r2SCAN+rVV10 predicts that InN [Pm-3n] has a modulus of rigidity of 35 GPa and an E of 96 GPa.
hybrid DFT (HSE06) predicts that Zn4Po3Se [#121] has a computed minimum direct band gap of 0.80 eV and a computed energy gap including spin-orbit interaction of 0.08 eV.
DFT (r2SCAN) predicts that Ba2TaSb3 [#62] has a modulus of rigidity of 17 GPa and an E of 43 GPa.
r2SCAN+rVV10 gives Y7ScO12 [#15] a total magnetic moment per atom of 0.00 Bohr magnetons per atom.
r2SCAN+rVV10 gives SrGdCuSe3 [#62] (remark: the magnetic order is undecided) a largest site-resolved magnetic moment of 6.98 μ_B, a magnetization of 0.00 T and an energy of the lowest non-ferromagnetic order relative to the ferromagnetic state of -1 meV per magnetic atom.
DFT (r2SCAN) predicts that raspite (lead(II) tungstate) has a mass density of 8.31 g/cm^3, an energy above the lowest-energy combination of other phases of -62 meV/atom and an energy of cohesion of 5.77 eV atom⁻¹. As measured, it has a density of 8.52 g/cm³ (monoclinic).
DFT (PBEsol) gives the (10-17) AlTi6O3 surface [#194] a surface energy σ of 2.09 J m⁻².
hybrid DFT (HSE06) predicts that LiMgNiZn3 [#160] has a computed E_gap of 0.00 eV.